Simulation summary

PBEsol ΔSCF on r²SCAN geometries gives the hafnium–fluorine complex (Hf_Al–F_O) in α-aluminum oxide (R-3c, rhombohedral) (charge 0, atom: Hf with 5 O at 2.05 to 2.13 Å, 1 F at 2.17 Å and 1 Al at 2.62 Å, part of the defect) (remark: such values missed their lab check, which had only other elements; the frozen core may make Hf's shifts 10 to 20% too large) a ΔE_B(Hf 4f) relative to Hf_Al (q = +1) of -2.26 eV.

RPBE on r²SCAN geometries predicts that the recoil ejection of H from the surface of non-crystalline Si2N2O carrying NH2 (1.7 per nm²), OH (3.4 per nm²) and NH (3.4 per nm²) (H knocked outward at 0° to the surface normal, starting 1.06 Å below the highest atom, 1 H-O bond to the substrate, 1.18 nm² supercell at 0 K) (remark: not checked against measurements; a learned potential made the glass) has a ΔE for removal of neutral H to infinity (all atoms frozen) of 4.97 eV.

ωB97M-V//ωB97X-D3(BJ) (ωB97X-V for some structures) predicts that the gas-phase reaction MoOF4 + Si(OCH3)(OSiH3)3 → Mo(OSi(OSiH3)3)(CH3O)F4 (second reactant: a molecular model of a methoxy group; surface modeled: silica) has an Eckart tunneling correction factor for the highest transition state at 100 °C of 1, an Eckart tunneling correction factor for the highest transition state at 200 °C of 1, an Eckart tunneling correction factor for the highest transition state at 300 °C of 1 and an Eckart tunneling correction factor for the highest transition state at 400 °C of 1.

r2SCAN predicts that the 11 O atoms (those within 4 Å of the defect) at an O vacancy holding one H (charge -1; as H on metal; the missing O was bonded to 1 In, 1 Ga and 1 Zn; nearest metals Ga at 1.7 Å, In at 2.2 Å, Zn at 2.4 Å, Zn at 3.1 Å and Zn at 3.2 Å) in amorphous multicomponent oxide with In, Ga and Zn cations in a mole ratio of 1:1:2 (remark: not checked against measurements; a learned potential made the glass; it may ionize in a larger cell; metals trap two of the electrons, and in HSE06 such forms are almost never as stable as charge +1; without the cell's charged background, about 0.2 eV higher per unit of positive charge) has an initial-state ⟨E_B(defect) − E_B(no defect)⟩ for the O 1s level of the same atoms of -0.07 eV.

r²SCAN+rVV10 gives the band of the O-H stretch of hydrogen-bonded OH bonded to Al and Si (one mode per cell) at the reacting site after the step O-SiMe3* + AlMe3 → O-AlMe2* + SiMe4 (earlier: SiMe3(NMe2) binds at O-H and loses NMe2 as HNMe2) on α-cristobalite SiO2(101) with 4.9 single silanols per nm² (1.6 nm² cell) (remark: the product may have lower forms) an average length of the stretching bonds of 0.978 angstrom, a Cartesian force constant of the bonded pair projected onto the bond axis of 42.8 eV/Å² and a d_HB(H···O) of 2.15 angstrom.

rev-vdW-DF2 gives Ag_6/Ge(100)-p(2×2), clean, asymmetric dimers (lowest-lying isomer found, unreacted with the support) (remark: the same calculation in r2SCAN+rVV10 missed its lab check; may include a change of the surface itself; an atom lies within the surface) a detachment energy of one atom to an isolated adatom of 0.29 eV.

ωB97X-D3(BJ) gives the homogeneous gas-phase protolytic reaction between In(CH3)3 and CH3SH producing In(CH3S)(CH3)2 and CH4 a bond length r(In–C) (reactant 1, reacting bond) of 2.15 angstrom, a Mayer bond order of the reacting In-C bond in the first reactant of 1.03, a first reactant's Hirshfeld charge on indium of 0.60 e, a second reactant's reacting H–S bond length of 1.34 angstrom and a H–S Mayer bond order in the second reactant (reacting bond) of 0.98.

PBEsol predicts that rutile-structured TiO2 with 2 lanthanum substituted for titanium and 2 interstitially incorporated lithium per 8 formula units (energetically most favorable arrangement found, stress-free (P1), referred to the ideal rutile cell with a ≤ b) (remark: not checked against measurements; the rutile cell is partly reconstructed) has a length of lattice vector a of 5.127 angstrom, a lattice parameter b of 5.189 angstrom, a unit-cell dimension c of 3.173 angstrom, a volume per f.u. of 40.07 Å^3 and a largest absolute difference between a cell angle and 90° of 13.6 °.

r2SCAN predicts that the vacancy–aluminum complex (V_C–Al_Si) in 3C-silicon carbide (most favourable atomic arrangement for each defect charge) (remark: not checked against measurements) has a lowest eigenvalue of the elastic dipole tensor in charge state 0 (positive for lattice expansion) of -3.0 eV, an intermediate principal elastic dipole component, charge 0 (sign convention: positive = expansive) of -1.6 eV and a largest principal value of the elastic dipole tensor in charge state 0 (positive for lattice expansion) of 10.9 eV.

ωB97M-V//r²SCAN+rVV10 gives O3 on β-Si3N4(0001) (6.0 Cl/nm², 6.0 NH/nm²) (undissociated, 0.67 molecules/nm²) (remark: not checked against measurements; at best metastable, as a reacted form is lower in r2SCAN+rVV10) an E_slab+ads − E_slab − E_ads,free of -0.17 eV.

RPBE on rescaled r²SCAN geometries predicts that Cl trapped at a vacancy in V (Im-3m) (vacancies in equilibrium, under 1 bar each of HCl and H2, if no compound forms) (remark: not checked against measurements; run without spin, though r2SCAN would give the crystal moments) has a log10 of the equilibrium concentration of dissolved Cl in atoms per host atom at 100 °C of -36.3, a log10 of the equilibrium concentration of dissolved Cl in atoms per host atom at 400 °C of -21.7 and a log10 of the equilibrium concentration of dissolved Cl in atoms per host atom at 800 °C of -14.9.

HISS gives Zn_Hf defect near the interface between amorphous HfO2 and the amorphous InGaZnO4 beneath it (d = 5.5 Å from interface 2 into a-HfO2, local coordination 7 × O) (remark: one site in one model; involves a charge at which the stack's own anions bond to each other; the same calculation in HSE06 missed its lab check) a U_eff (q = -1) of -1.24 eV.